Simulation summary

## barium iridium silver nitride (Ba2IrAgN) (space group P4/mmm), neutral Ba vacancy defect, 30-atom supercell
GGA-PBEsol results
DOS near E_F (about ±0.4 eV): 0.380 states/eV per atom

## Y2Ni4AuAs3 (space group P-4m2)
HSE results
DOS near E_F (about ±0.4 eV): 0.397 states/eV per atom

## Y6C2N (space group C2/m), (010) face, 3.5 Å thin film
r²SCAN results
avg. NN distance r_NN: 2.215 Å
separation of the film's two opposite outermost atomic planes: 2.817 Å
min. internuclear distance: 2.190 Å

## intermetallic Pd7Au5 (space group C2/m), (100) face, 12.8 Å thin film
GAM results
remark: doubtful: it includes the strain energy of another functional's geometry
surface formation energy: 0.9 J m-2

## calcium manganese chloride (CaMnCl4) (space group P2/m)
BEEF-vdW results
remark: doubtful
conduction-band effective mass: 2.64 m_0

## sodium lead sulfide (Na2Pb2S3) (space group C2/m)
LAK results
remark: doubtful: it includes the strain energy of another functional's geometry
ΔE_f: -1.0 eV per atom

## FrLiZnPo2 (space group I-4m2), (100) face, 9.1 Å thin film
HSE results
surface formation energy: 0.2 J m-2

## potassium titanium tantalum oxide (K3TiTa2O9) (space group P-3m1), neutral Ti-on-K antisite defect (site 1 of 2), 30-atom host supercell, chemical potentials taken from the elemental phases
r2SCAN+D3(BJ) results
formation enthalpy: -3.9 eV